{"formula": "hydroxylated (-111) face of monoclinic-phase HfO2 bearing 2.3 terminal and 2.3 bridging OH groups per square nanometer", "case": "Hf atom (bonded to 4 O, and to 2 O of the surface) of intact adsorbed Hf(OMe)4, adsorbed at a surface density of 0.76 × 10¹⁴ per cm²", "xc": "r2SCAN ΔSCF on r2SCAN+rVV10 geometries", "remark": "its lab check passed, but had no case like this; its calibration, in a metal, may not carry over; a bond of the surface opens; less sure for a transition metal in a compound", "binding energy Eb of the hafnium 4f7/2 level with respect to the vacuum level of the surface without adsorbates (calibrated to one measured line) [eV]": 21.43}
{"formula": "NH3 binding to [Zr(OH)2(H2O)6]²⁺ in water (giving [Zr(NH3)(OH)2(H2O)5]²⁺ + H2O)", "xc": "ωB97M-V/C-PCM//B3LYP-D4 with no outer waters", "remark": "not checked against measurements, and ωB97M-V/SMD's mean absolute error on binding constants is 8.1 log units", "log Keq at 25 °C": 3.0}